Task: estimate the RPBE result for Co substituting for Si at the coincidence interface of B20 CoSi(001) with Ta-terminated WC-type TaN(0001) (antisite areal density 1/1.54 nm⁻², 8:21 coincidence-site supercell, twisted by 0°, with -0.5% and -1.5% strain on TaN) (remark: the same calculation in r2SCAN missed its lab check; an idealized interface, with no sites tried inside the TaN; the interface was relaxed in a higher electronic state; the host has moments that may be an artifact; the conductor would break within itself first).
Answer: Rice-Wang change in the work of separation per antisite atom (negative if embrittling) (antisite atom on the CoSi fracture surface) 0.72 eV